Calculated properties

compound & space group & case & functional & workfunction [eV] & expt. \\
\hline
YZnAl & P63/mmc & (11-24) surface & DFT (r2SCAN) & 3.66 & - \\
PdAu$_{6}$ & R$\bar{3}$m, No. 166 & (10$\bar{1}$1) face & DFT (r2SCAN) & 5.15 & - \\
MgRuO4 & P21/c & (11-1) surface & DFT (r2SCAN) & 6.39 & - \\
LuPt$_{2}$Si & Pnma, No. 62 & (100) face & DFT-PBEsol & 3.13 & - \\
ZrRuSb & F-43m & (100) surface & DFT (r2SCAN) & 3.60 & - \\
hexagonal ε-niobium nitride & - & (10$\bar{1}$2) face & DFT (r2SCAN) & 3.71 & NbN (phase not stated): work function 3.92 eV \\
Mn3Pt & P63/mmc & (10-11) surface & DFT (r2SCAN) & 3.95 & - \\
CuSi & Immm & (015) surface & DFT-PBEsol & 4.57 & - \\
Nd2MgNi2 & P4/mbm & (211) surface, no spin & DFT (r2SCAN) & 3.11 & - \\
Zr$_{4}$NbC$_{4}$ & I4/m, No. 87 & (310) face & DFT-PBEsol & 3.70 & - \\
MgB & R-3m & (0001) surface & r2SCAN+rVV10 & 4.28 & - \\
orthorhombic lanthanum cuprate & - & (131) face & DFT (r2SCAN) & 4.45 & - \\